amorphous In-Zn-O with In:Zn = 1:2, O atom (neighbours Zn at 1.97 Å (which has 4 O), In at 2.08 Å (4 O), In at 2.16 Å (5 O), In at 2.55 Å (6 O); 3.02 Å from the defect) at interstitial H (charge -1; as H on metal; nearest metals Zn at 1.7 Å, In at 2.0 Å, Zn at 2.7 Å, In at 2.8 Å and Zn at 2.9 Å); DFT-r2SCAN (remark: not checked against measurements; a learned potential made the glass; usually not the lowest form at this charge; includes a lasting rearrangement of the glass; without the cell's charged background, about 0.2 eV higher per unit of positive charge; with the core hole its sign may differ); ΔEB(O 1s, initial state) with respect to the pristine-film O average: 0.53 eV; defect-induced initial-state shift in the O 1s binding energy of the same atom: 0.62 eV
the reaction C2H6* → 2 CH3* on Rh(100); r2SCAN+rVV10//rev-vdW-DF2 (remark: not checked against measurements); ΔrE for separately adsorbed species: -0.08 eV
alpha-quartz silica (P3221), defect pair of S replacing O and an interstitial H atom, M_tot = 0 μ_B at q = +1, M_tot = 1 μ_B at q = 0, metastable state at q = 0; DD-r2SCAN (remark: one charge is never the lowest (negative U)); trap level Et − Ev (+1/0): 7.44 eV; donor ionization energy (+1/0): 3.14 eV
ferroelectric Pca2_1 HfO2(111) film sandwiched between Ru(0001) electrodes under short-circuit conditions, 6 cation planes thick, hcp Ru strained to fit the film, abrupt single-domain model, polarization counted from cubic fluorite, with 1/2 O removed for each outermost cation at its top interface, polarized toward the top interface; LDA on r2SCAN+rVV10 geometries (remark: the same calculation in HSE06 missed its lab check); n-type Schottky barrier with polarisation pointing away from the interface: 1.65 eV; Schottky barrier for electrons ΦBn (P toward the contact): 1.50 eV; hole barrier height for polarization directed away from the interface: 2.61 eV; hole barrier height for polarization directed toward the interface: 2.76 eV
(0001)-oriented β-Si3N4 with 6.0 NH2 and 6.0 NH surface species per nm², band of the Hf-N stretch of NH2 bonded to Hf (one mode per cell) at the reacting site before the step N-HfCl2(NH2)* + NH3 → N-HfCl(NH2)2* + HCl (earlier: HfCl4 binds at N-H and loses Cl as HCl, then NH3 replaces the grafted group's Cl with NH2, releasing HCl), lateral cell size 1.5 nm²; rev-vdW-DF2 (remark: not checked against measurements; less sure, as it couples to atoms that were held); infrared intensity per cell for polarization perpendicular to the surface: 1.4 km/mol
wurtzite-type Al0.86Sc0.14N(0001) capacitor with N-terminated TaN(111) electrodes at zero bias, single-domain film of 8 cation layers, zigzag-chain ordering of the minority cation, abrupt interfaces, rocksalt TaN coherently strained to the film; HSE06 band edges on the r2SCAN+rVV10 line-up (remark: this method missed its lab check; an electrode reconstructed); n-type Schottky barrier with polarisation pointing away from the interface: 2.68 eV; Schottky barrier for electrons ΦBn (P toward the contact): 2.63 eV; hole barrier height for polarization directed away from the interface: 2.13 eV; hole barrier height for polarization directed toward the interface: 2.18 eV
aqueous-phase [Ir(C2H3N3)(OH)(H2O)4]2+, octahedral, singlet, ligand bound by 1 ring N, protonated at ring N; ligand, in any protonation state: 1,2,4-triazole; B3LYP-D4/C-PCM with no outer waters; bond length d(Ir–N) to the ligand's ring donor atom: 2.001 Å; Ir–O(hydroxide) bond distance: 1.996 Å; shortest iridium–water bond length: 2.067 Å; longest Ir–OH2 bond length: 2.136 Å
zinc oxide, defect pair of Ag replacing Zn and N replacing O, charge +3, spin 1/2, about Cs symmetry, nucleus: Zn with 3 O at 1.89 to 1.90 Å, 2.55 Å from the atom with the most spin; DFT-HSE06 (remark: the isotropic part lacks core polarization); ⁶⁷Zn HFC tensor eigenvalue of least magnitude: -1.14 MHz; intermediate-magnitude principal value of the ⁶⁷Zn hyperfine tensor: -2.70 MHz; ⁶⁷Zn A-tensor principal value (largest by magnitude): -3.02 MHz